DD-r2SCANH with spin-orbit coupling predicts that YAl(BO3)2 (R-3) has a calculated band gap of 9.24 eV. HSE06 gives orthorhombic GeS (Pnma) a calculated band gap of 0.50 eV. In the lab, it shows a band gap of 1.74 eV (orthorhombic, 4.2 K).